DFT results

monoclinic hafnium dioxide, Mo_{Hf}, charge 0, spin 1, about C1 symmetry, nucleus: O with 3 Hf at 2.16 to 2.24 Å and 1 Mo at 2.19 Å, 2.19 Å from the atom with the most spin / HSE06 / Fermi contact hyperfine coupling a_iso of ¹⁷O: 1.53 MHz / uniaxial hyperfine constant b of the oxygen-17 nucleus (A∥ = a + 2b): 1.95 MHz / nuclear quadrupole coupling constant of ¹⁷O: -1.68 MHz / quadrupole asymmetry parameter: 0.43 / ∫(ρ↑ − ρ↓) dV over the atom's Voronoi cell: 0.021 electrons / atomic s spin population ρs (PAW sphere): -0.001 electrons
α-quartz silicon dioxide, (B_{Si}–H_{i}) defect complex, charge -1, spin 1/2, about C1 symmetry, nucleus: O with 2 Si at 1.60 to 1.63 Å, 2.35 Å from the atom with the most spin / HSE06 (remark: this charge is never the stable one) / Fermi contact hyperfine coupling a_iso of ¹⁷O: -28.0 MHz / uniaxial hyperfine constant b of the oxygen-17 nucleus (A∥ = a + 2b): -3.99 MHz / nuclear quadrupole coupling constant of ¹⁷O: -5.72 MHz / quadrupole asymmetry parameter: 0.10 / ∫(ρ↑ − ρ↓) dV over the atom's Voronoi cell: 0.023 electrons / atomic s spin population ρs (PAW sphere): 0.003 electrons
α-aluminium oxide, P_{O}, charge 0, spin 1/2, about C2 symmetry, nucleus: O with 4 Al at 1.81 to 2.12 Å, 2.79 Å from the atom with the most spin, mean of 2 alike / r2SCAN on HSE06 geometries (remark: in a test radical the isotropic part was over 25% off the all-electron value) / Fermi contact hyperfine coupling a_iso of ¹⁷O: -5.98 MHz / uniaxial hyperfine constant b of the oxygen-17 nucleus (A∥ = a + 2b): -2.00 MHz
InGaZnO4 (IGZO) (P2/m), P_{O}, Ga and Zn ordered in rows, charge 0, spin 1/2, on the O site with 2 Ga and 2 Zn at a mean 2.03 Å, about Cs symmetry, nucleus: O with 1 Zn at 1.97 Å and 3 In at 2.15 to 2.17 Å, 3.03 Å from the atom with the most spin / DD-PBE0 on HSE06 geometries (remark: this charge is never the stable one) / Fermi contact hyperfine coupling a_iso of ¹⁷O: -29.3 MHz / uniaxial hyperfine constant b of the oxygen-17 nucleus (A∥ = a + 2b): -6.98 MHz / nuclear quadrupole coupling constant of ¹⁷O: 1.23 MHz / ∫(ρ↑ − ρ↓) dV over the atom's Voronoi cell: 0.046 electrons
monoclinic ZrO2 (P21/c), Si on Zr's site, charge +1, spin 1/2, about C1 symmetry, nucleus: O with 3 Zr at 2.08 to 2.17 Å, 2.71 Å from the atom with the most spin / PBEsol on HSE06 geometries / Fermi contact hyperfine coupling a_iso of ¹⁷O: -4.42 MHz / uniaxial hyperfine constant b of the oxygen-17 nucleus (A∥ = a + 2b): -7.44 MHz / nuclear quadrupole coupling constant of ¹⁷O: 0.94 MHz / ∫(ρ↑ − ρ↓) dV over the atom's Voronoi cell: 0.047 electrons